Simulation summary

According to r2SCAN, PuNi4Au [F-43m] has a mean Bader charge (Pu) of 1.39 e, a mean Bader charge (Ni) of -0.19 e and a mean Bader charge (Au) of -0.64 e.
At the r2SCAN level, Ca2MgAu9Zn2 [C222] shows a mean Bader charge (Ca) of 1.48 e, a mean Bader charge (Mg) of 1.62 e, a mean Bader charge (Au) of -0.61 e and a mean Bader charge (Zn) of 0.48 e.
At the r2SCAN level, Sr2MnPt4Ga3 [P-4m2] shows a mean Bader charge (Sr) of 1.42 e, a mean Bader charge (Mn) of 0.81 e, a mean Bader charge (Pt) of -1.23 e and a mean Bader charge (Ga) of 0.43 e.
According to r2SCAN+rVV10, InSb3Te6 [P21/m] has a mean Bader charge (In) of 0.80 e, a mean Bader charge (Sb) of 0.59 e and a mean Bader charge (Te) of -0.43 e.
According to r2SCAN+rVV10, C2H5KN3O3PS2 [P-1] has a mean Bader charge (S) of -1.03 e.
At the r2SCAN level, Ca5Au6Zn [Immm] shows a mean Bader charge (Ca) of 1.39 e, a mean Bader charge (Au) of -1.23 e and a mean Bader charge (Zn) of 0.42 e.
According to r2SCAN, Zn2TeO5 [C2/c] has a mean Bader charge (Zn) of 1.41 e, a mean Bader charge (Te) of 3.42 e and a mean Bader charge (O) of -1.25 e.
According to r2SCAN, ScIr2Si [Cmcm] has a mean Bader charge (Sc) of 1.66 e, a mean Bader charge (Ir) of -1.31 e and a mean Bader charge (Si) of 0.96 e.
According to r2SCAN, BaNi2AsP [I4mm] has a mean Bader charge (Ba) of 1.31 e, a mean Bader charge (Ni) of 0.09 e, a mean Bader charge (As) of -0.69 e and a mean Bader charge (P) of -0.79 e.
At the r2SCAN+rVV10 level, Nb2Te [P4/nmm] shows a mean Bader charge (Nb) of 0.36 e and a mean Bader charge (Te) of -0.72 e.
According to r2SCAN+rVV10, Cs5GaBr6 [C2/m] has a mean Bader charge (Cs) of 0.83 e, a mean Bader charge (Ga) of 0.68 e and a mean Bader charge (Br) of -0.81 e.
According to r2SCAN, CePd6Cd [P4/mmm] has a mean Bader charge (Ce) of 1.49 e, a mean Bader charge (Pd) of -0.34 e and a mean Bader charge (Cd) of 0.52 e.
At the r2SCAN level, Y2Ni3Ga [P63/mmc] shows a mean Bader charge (Y) of 1.49 e, a mean Bader charge (Ni) of -0.82 e and a mean Bader charge (Ga) of -0.52 e.
According to r2SCAN+rVV10, Cs6I3Cl2F [C2/m] has a mean Bader charge (Cs) of 0.83 e, a mean Bader charge (I) of -0.80 e, a mean Bader charge (Cl) of -0.86 e and a mean Bader charge (F) of -0.90 e.
According to r2SCAN+rVV10, C5H6N4O5 [P21/c] has a mean Bader charge (C) of 0.30 e, a mean Bader charge (H) of 0.30 e, a mean Bader charge (O) of -0.54 e and a mean Bader charge (N) of -0.15 e.
At the r2SCAN+rVV10 level, NH4AgWS4 [I-4] shows a mean Bader charge (Ag) of 0.40 e, a mean Bader charge (W) of 1.77 e, a mean Bader charge (N) of -1.14 e, a mean Bader charge (H) of 0.49 e and a mean Bader charge (S) of -0.74 e.